Computed values

* Cu substituting for Ni at the symmetric Σ3 [1-10] tilt grain boundary with (111) boundary plane in fluorite NiSi2, Γ = 1/0.88 atoms/nm²: r²SCAN (remark: not checked against measurements) segregation energy from a substitutional site in bulk NiSi2 (negative if bound) (most stable site) -0.77 eV
* Cu on the Ni sublattice at the coincidence-matched interface of Si-terminated NiSi2(111) and N-terminated TiN(111), most compressed Ni site, solute density 1/0.88 nm⁻², coincidence cell 7:12, twist 10.9°, ε(TiN) = -2.8%, -2.8%: r²SCAN (remark: not checked against measurements; an idealized interface, with no sites tried inside the TiN) segregation energy from a substitutional site in bulk NiSi2 (negative if bound) -0.54 eV